Compound, Space group, System, Theory, Remark, "Distance from the Ag atom to its nearest neighbour, Se (charge 0) [Å]", Displacement of the Ag atom from the lattice site (charge 0) [Å], "Distance from the Ag atom to its nearest neighbour, Se (charge -1) [Å]", Displacement of the Ag atom from the lattice site (charge -1) [Å], "Distance from the Ag atom to its nearest neighbour, Se (charge -2) [Å]", Displacement of the Ag atom from the lattice site (charge -2) [Å]
cristobalite-like GeSe2, "I-42d, tetragonal", Ag on the Ge site (Ag_Ge), r2SCAN+rVV10, this charge state isn't settled, 2.48, 1.87, 2.50, 1.73, 2.56, 0.02